Calculated properties

| formula | symmetry | case | method | remark | result |
|---|---|---|---|---|---|
| clean In₀.₅Ga₀.₅As(110) slab | - | surface In atom (bonded to 3 As; 0.7 Å below the surface's top heavy atom; one of 3 alike) | PBEsol ΔSCF on r²SCAN+rVV10 geometries | its lab check passed, but had no case like this; the alloy is an ordered stand-in | core-level In 3d5/2 binding-energy shift (relative to the substrate's own line) 0.31 eV |
| wurtzite ZnO | P63mc | Ag on Zn's site, net spin 2 μB at charge +1 and 1 μB at charge 0 | HSE06 | - | mass-weighted displacement ΔQ between the charge states (+1/0) 2.08 amu^½ Å; largest displacement of an atom between the charge states (+1/0) 0.14 Å |
| monoclinic HfO₂(001) film on an amorphous SiO₂ substrate | - | Hf atom (bonded to 5 O at 2.04 to 2.17 Å and 1 Si at 2.79 Å; 2.1 Å from the defect's centre; 1.2 Å into the monoclinic HfO2 from the interface) at an O vacancy (charge 0; 0.5 Å into the monoclinic HfO2 from the interface) in a stack | HSE06 ΔSCF | atoms' shifts narrowly missed their lab check; one small model of the interface; the frozen core made Hf's shifts 21% too large in test molecules | core-level Hf 4f binding-energy shift (relative to the mean line inside the monoclinic HfO2 without the defect) 0.10 eV |
| the reaction NH2NH* → NH2* + NH* on Mo(111) | - | - | rev-vdW-DF2 | this method missed its lab check | activation barrier from the adsorbed reactant 0.35 eV |
| gas-phase dissociative ionization e⁻ + Ta(NtBu)Br3 → Ta(NtBu)Br2 + Br⁺ + 2 e⁻ | - | - | r²SCAN-D4//ωB97X-D3(BJ) | not checked against measurements | thermochemical threshold energy at 0 K 16.13 eV |
| [Pb(H₂PO₄)(H₂O)₄]+ in water | - | roughly square pyramidal, singlet, ligand bound by 1 phosphoryl O, protonated at phosphoryl O ×2; ligand, in any protonation state: phosphate | ωB97M-V/SMD//B3LYP-D4 with no outer waters | - | intrinsic atomic orbital charge on Pb 1.34 e; intrinsic atomic orbital charge on the H2PO4 ligand -0.67 e; mean intrinsic atomic orbital charge per water ligand 0.08 e; intrinsic atomic orbital charge on the most positive H 0.438 e |
| β-phase Si₃N₄(0001) with surface group densities of 6.0 nm⁻² (NH₂) and 6.0 nm⁻² (NH) | - | reaction N-H* + Si(OEt)4 → N-Si(OEt)3* + EtOH (first ligand exchange), surface supercell of 1.50 nm² | HSE06-D3(BJ)//r²SCAN+rVV10 | r2SCAN+rVV10 missed its lab check on barriers; a higher saddle may lie on the way | activation barrier (from the adsorbed state) 1.25 eV; transition-state energy (relative to the separated reactants) 0.36 eV; reverse barrier (from the adsorbed products) 0.85 eV; overall barrier (largest rise from any state to a later one, desorption included) 1.25 eV |
| AlCp adsorbed on Al-terminated θ-CuAl2(001) | - | - | r²SCAN+rVV10//rev-vdW-DF2 | the same calculation in rev-vdW-DF2 missed its lab check on binding energies | harmonic free energy of adsorption at 10 Pa (200 °C) -0.36 eV; harmonic free energy of adsorption at 10 Pa (300 °C) -0.12 eV; harmonic free energy of adsorption at 10 Pa (400 °C) 0.11 eV |
| 2×2 In adatom structure of clean InN(0001) | - | neutral C atom on N's site, surface supercell of 1.30 nm² | HSE06-D3(BJ)//r²SCAN+rVV10 | r2SCAN+rVV10 missed its lab check; the polar slab has an unscreened field | segregation energy from the sixth atomic layer to the second atomic layer (negative if favourable) -0.62 eV |
| ruthenium | P6₃/mmc, #194 | freestanding 0.64 nm thick membrane with (0001) surface orientation, made, 3 layers of atoms, upper face decorated with ordered oxygen adatoms (7.9 nm⁻²), J ∥ [112̄0], T = 300 K | r2SCAN | not checked against measurements | ballistic conductance per width (Fermi level shifted by -0.2 eV) 9.54 G₀/nm; ballistic conductance per width (Fermi level shifted by -0.1 eV) 10.0 G₀/nm; ballistic conductance per width (Fermi level shifted by +0.1 eV) 10.6 G₀/nm; ballistic conductance per width (Fermi level shifted by +0.2 eV) 9.49 G₀/nm |
| Pb₃NiLu₅ | P6₃/mcm, #193 | crystal structure from r2SCAN | r2SCAN | - | mean Fermi velocity 3.41 ×10⁵ m/s |
| third transition state in the aqueous cleavage of the Ge-O bond of GeF3-OSiH3 (a cluster model of SiGe's oxide) by H3PO4 | - | 3 further explicit waters, etchant at 1 mol/L, associative path; at this point: H transfer | B3LYP-D4/C-PCM | - | Ge-O distance (bond to the leaving group) 1.918 Å; magnitude of the imaginary frequency 608 cm-1 |
| amorphous In-Ga-Zn oxide (In:Ga:Zn = 1:1:4) | - | O atom (bonded to 1 In, 1 Ga and 2 Zn; 3.73 Å from the defect) at an O vacancy (charge +2; the missing O was bonded to 2 In, 1 Ga and 1 Zn; nearest metals In at 1.9 Å, Zn at 2.0 Å, Ga at 2.4 Å, In at 2.6 Å and Zn at 3.2 Å) | HSE06 on r²SCAN geometries | such values missed their lab check; a learned potential made the glass | quadrupole coupling C_Q of ¹⁷O 3.01 MHz |
| non-crystalline W₄₈Si₁₂N₄₀ | - | melt-quench model | r²SCAN on PBEsol geometries | a learned potential made the glass | rough share of the projected density of states at the Fermi level (on W) 88 %; rough share of the projected density of states at the Fermi level (on Si) 2 %; rough share of the projected density of states at the Fermi level (on N) 10 % |
| otherwise H-covered Si(110) | - | band of the Si-H stretch of SiH bonded to three Si (3 modes per cell) at the reacting site after the step PH3(g) → PH2* + H* (at two bonded surface atoms (bare Si and bare Si)), 1.3 nm² cell | r²SCAN+rVV10 | the product may have lower forms | mean length of the stretching bonds 1.493 Å; Cartesian force constant between the bond's two atoms (along the bond) 15.9 eV/Å² |
| m-zirconia | - | ruthenium-for-zirconium substitution (Ru_{Zr}), minimum-energy configuration at every charge state | DD-r²SCAN | the supercell may bias an open shell's anisotropy; not checked against measurements | lowest principal value of the elastic dipole (positive if it expands the crystal) (charge +1, Fermi level at the valence band top) -14.2 eV; middle principal value of the elastic dipole (positive if it expands the crystal) (charge +1, Fermi level at the valence band top) -3.4 eV; highest principal value of the elastic dipole (positive if it expands the crystal) (charge +1, Fermi level at the valence band top) 3.5 eV |
| monoclinic hafnium oxide | P2₁/c, #14 | tin-for-hafnium substitution adjacent to an interstitial hydrogen atom (Sn_{Hf}–Hᵢ), charge 0, spin 1/2, about C1 symmetry, nucleus: O with 2 Hf at 2.02 to 2.10 Å and 1 Sn at 2.05 Å, 2.05 Å from the atom with the most spin | HSE06 | this charge is never the stable one | net p spin on the atom (in its PAW sphere) 0.052 electrons |
| (CH₃)₃CN adlayer on the Si-terminated Mo₃Si(110) surface | - | A = 1.35 nm² | RPBE//rev-vdW-DF2 | not checked against measurements | mean formation energy per adsorbate (0.7 per nm², against CH4(g), NH3(g) and H2(g)) 3.60 eV; mean formation energy per adsorbate (1.5 per nm², against CH4(g), NH3(g) and H2(g)) 3.61 eV; mean formation energy per adsorbate (2.2 per nm², against CH4(g), NH3(g) and H2(g)) 3.67 eV; mean formation energy per adsorbate (3.0 per nm², against CH4(g), NH3(g) and H2(g)) 4.01 eV; mean formation energy per adsorbate (3.7 per nm², against CH4(g), NH3(g) and H2(g)) 4.56 eV |
| amorphous WO₃ with an OH density of 4.1 nm⁻², as a model of native W oxide | - | reaction Ru(tmm)(CO)3 → Ru(tmm)(CO)2* + CO (Ru(tmm)(CO)3 = tricarbonyl(trimethylenemethane)ruthenium) at a full inhibitor layer of butylphosphonic acid (bound by BuPO3H2 + OH* → PC4H10O3* + H2O; 1.4 per nm²), less one molecule per cell,, supercell area of 1.46 nm² | HSE06-D3(BJ)//r²SCAN+rVV10 | not checked against measurements; an unconfirmed saddle; one patch of a glass that a learned potential made | transition-state energy (relative to the separated reactants) 0.84 eV; activation barrier (from the adsorbed state) 1.70 eV; shift of the transition-state energy by the inhibitor (inhibited less uninhibited surface, each at its best site) -0.21 eV |
| 2H-MoS2 | P63/mmc | Au on Mo's site | r²SCAN+rVV10 with HSE06 band edges | a charge may not be stable; a lower state may be missing | lowest stable charge -2 e |
| amorphous In-Ga-Zn oxide (In:Ga:Zn = 2:1:1) | - | Zn atom (bonded to 4 O; 3.48 Å from the defect) at interstitial H (charge +1; as a hydroxyl; nearest metals Zn at 2.5 Å, In at 2.5 Å, In at 2.6 Å, Ga at 2.7 Å and In at 3.1 Å) | LAK on r²SCAN geometries | such values missed their lab check; a learned potential made the glass | quadrupole coupling C_Q of ⁶⁷Zn -24.7 MHz |
| fluorinated α-Al2O3(0001), with 15.3 F per nm² | - | reaction Al* + 3 F* + 3 HNMe2(g) → Al vacancy + Al(NMe2)3(g) + 3 HF(g) at a top Al atom (originally bonded to 3 O and 3 F), 1.37 nm² cell | ωB97M-V//r²SCAN+rVV10 | r2SCAN+rVV10 missed its lab check on which materials etch; the last uptake includes an O atom's return to its site | overall reaction energy per atom removed 7.75 eV |
| the reaction Ni(tmeda)Cl2* + H* → Ni(tmeda)Cl* + HCl* on Ni(111) | - | tmeda: tetramethylethylenediamine | r²SCAN+rVV10//rev-vdW-DF2 | this method puts whole depositions too far uphill | reaction energy (each species adsorbed separately) 0.89 eV |
| reaction Hacac* → acac* + H* on Al/Ir-terminated IrAl(110) | - | Hacac: acetylacetone (enol), acac: acetylacetonate | r²SCAN+rVV10//rev-vdW-DF2 | the same calculation in rev-vdW-DF2 missed its lab check | activation barrier from the adsorbed reactant 0.20 eV; energy of the transition state relative to the gas-phase reactant -1.56 eV |
| gaseous GaH3(SMe2)⁻ | - | doublet, in loosely held pieces, anion of: (dimethyl sulfide)trihydridogallium | ωB97X-D3(BJ) | the ion is at best metastable | Hirshfeld charge on the Ga atom -0.25 e; Hirshfeld spin population on the Ga atom 0.82 |
| HF adsorbed on hydroxylated bixbyite Y2O3(111), with 3.1 bridging OH per nm² | - | coverage 0.52 per nm², reacted: split into F (on Y) and H (on O), 1 F-H bond opened | rev-vdW-DF2//r²SCAN+rVV10 | not checked against measurements; other products may be lower | reactive adsorption energy from the gas (negative if exothermic) -2.14 eV |
| reaction PCl₂(SH)(g) + e⁻ → PCl₂⁺(g) + SH⁻(g) + e⁻ | - | - | r²SCAN-D4//ωB97X-D3(BJ) | not checked against measurements | thermochemical threshold energy at 0 K 9.02 eV |
| pristine C54-TiSi₂(001) | - | reaction Hf(OiPr)4 → Hf(OiPr)3* + OiPr* (with further changes of bonds; Hf(OiPr)4 = tetraisopropoxohafnium), supercell area of 1.57 nm² | rev-vdW-DF2//r²SCAN+rVV10 | r2SCAN+rVV10 missed its lab check on barriers; a higher saddle may lie on the way; a lower path may exist; includes a rearrangement of the surface; other bonds change too; the slab has a lower form | activation barrier (from the adsorbed state) 0.70 eV |
| wurtzite AlN with Ga on 66.7% of the cation sites | - | stress-free, one quasi-random Ga32Al16N48 cell, uniform polarization reversal through the layered hexagonal structure | r²SCAN+rVV10 | - | volume per cation site (at the transition state) 21.25 Å³; c/a ratio (at the transition state) 1.370; computed band gap (at the transition state) 2.47 eV |
| RhSi(011) surface process Rh(CH₂CHCH₂)₃* + H* → Rh(CH₂CHCH₂)₂* + CH₃CHCH₂* (terminating layer Si, MnP-type crystal, axis order b < a < c) | - | - | optB88-vdW//rev-vdW-DF2 | this method puts whole depositions too far uphill | reaction energy (each species adsorbed separately) -2.20 eV |
| non-crystalline InGaZnO₄ | - | Ga atom (bonded to 4 O; 3.22 Å from the defect) at an O vacancy holding one H (charge -1; as H on metal; the missing O was bonded to 1 Ga and 2 Zn; nearest metals Ga at 1.7 Å, Zn at 1.9 Å, Zn at 2.1 Å, Ga at 3.2 Å and Ga at 3.6 Å) | HSE06 on r²SCAN geometries | such values missed their lab check; a learned potential made the glass; it may ionize in a larger cell; metals trap two of the electrons, and in HSE06 such forms are almost never as stable as charge +1 | quadrupole coupling C_Q of ⁷¹Ga -29.7 MHz |
| CoSi₂(111) (bare, Si-Co-Si termination) | - | Mo atom (bonded to 2 O and 2 Cl, and to 3 Co and 2 Si of the surface) of intact adsorbed MoO2Cl2, surface coverage 0.91 nm⁻² | r²SCAN+rVV10 | partly dissociated, with a bond stretched by over 18% | longest bond length Mo-Si (to the surface) 2.57 Å; height above the adsorbate-free surface's top heavy atom 1.0 Å |